First-principles data

α-cristobalite SiO$_{2}$(101) with a single-silanol surface concentration of 4.9 × 10¹⁴ cm⁻², reaction Zn-O-H* + ZrCl4 → Zn-O-ZrCl3* + HCl (next cycle's ligand exchange; following O-H* + ZnMe2 → O-ZnMe* + CH4 and then O-ZnMe* + H2O → O-Zn(OH)* + CH4; the grafted Zn is bonded to one O and one OH of the surface), 1.63 nm² cell by RPBE//r2SCAN+rVV10 (remark: r2SCAN+rVV10 missed its lab check on barriers) => activation energy from the adsorbed state 0.81 eV, E(TS) − E(separated reactants) 0.32 eV, activation barrier for the reverse reaction, starting from the adsorbed products 0.26 eV, effective activation barrier E$_{eff}$ (maximum height of any state above any preceding state, desorption included) 0.81 eV
(0001)-oriented beta-Si$_{3}$N$_{4}$ with surface concentrations of 6.0 NH$_{2}$/nm2 and 6.0 NH/nm2, reaction Ga-N-H* + AlCl3 → Ga-N-AlCl2* + HCl (next cycle's ligand exchange; following N-H* + GaMe3 → N-GaMe2* + CH4 and then N-GaMe2* + NH3 → N-GaMe(NH2)* + CH4 and then N-GaMe(NH2)* + NH3 → N-Ga(NH2)2* + CH4; the grafted Ga is bonded to one N and one NH2 of the surface), 1.50 nm² cell by r2SCAN+rVV10 (remark: this method missed its lab check on barriers; a higher saddle may lie on the way; other bonds change too) => activation energy from the adsorbed state 0.60 eV, E(TS) − E(separated reactants) -2.26 eV, activation barrier for the reverse reaction, starting from the adsorbed products 0.38 eV, effective activation barrier E$_{eff}$ (maximum height of any state above any preceding state, desorption included) 2.16 eV
Ge(100)-(2×1):H, one H per surface dimer atom, reaction Ge-H* + ZrCp(NMe2)3 → Ge-NMe2* + ZrH(C5H5)(NMe2)2 (ligand's swap with surface hydrogen), 1.28 nm² cell by r2SCAN+rVV10 (remark: not checked against measurements; a lower path may exist) => activation energy from the adsorbed state 0.96 eV, apparent barrier referenced to separated reactants 0.29 eV, E$_{a}$,rev (from adsorbed products) 0.11 eV, ΔE‡_overall, largest rise from any state to a subsequent one, desorption step included 1.40 eV